Computed values

Ti2W2CoCu3 (I4mm) / vdW-DF / E_form 0.07 eV atom⁻¹
CsFe₂SiAs (No. 107), +1.5% biaxial strain in the (001) plane, other dimensions held / PET-OMat-S (machine-learned potential) (remark: doubtful: it relaxed to a cell whose proportions differ from the given one's by over 8%) / ΔE vs. the undeformed cell 1.409 meV/atom / mean in-plane stress (negative in compression) 0.666 GPa
Ba2HfZrO6 (P4/mmm), at 3 GPa / MACE-MPA-0 (machine-learned potential) / atomic volume 14.9 Å³/atom
GaAlO3 (R3), +1% biaxial strain in the (0001) plane / PET-OMat-S (machine-learned potential) / atomic volume 10.1 Å³/atom
CeAsO₄ (cerium(III) arsenate) (No. 88), on the lattice of SmAsO4 / DFT (PBEsol) / mean nearest-neighbour distance 1.836 Å / mean bond length between the Ce site and its 8 nearest neighbours 2.410 Å
rhombohedral sodium nickelate, at 5 GPa / DFT (PBEsol) / calculated bandgap energy 0.00 eV
wurtzite zinc(II) selenide / AM05 / calculated direct gap Eg,dir 1.391 eV; vs expt.: band gap = 2.8 eV (wurtzite, 300 K, direct)
CaMnP₂O₇ (calcium manganese diphosphate) (No. 2) / r2SCAN meta-GGA / net magnetization 0.46 μB per atom
rocksalt silver(I) chloride (No. 225), started as P21/m / DFT-LDA / energy difference ΔE vs. the rock salt (B1) structure 0.01 meV/atom
GaAl₂AsSb₂ (No. 156), -1.5% biaxial strain in the (0001) plane / DFT (PBE) / atomic volume 27.2 Å³/atom
CuFCl (F-43m) / HSE06 hybrid DFT / calculated bandgap energy 0.00 eV
GaAl₂P₃ (No. 156), -1.6% biaxial strain in the (0001) plane / DFT-LDA / direction-averaged hole mass mh (harmonic mean) 0.291 m_e / ΔE vs. the undeformed cell 6.456 meV/atom / mean in-plane stress (negative in compression) -3.314 GPa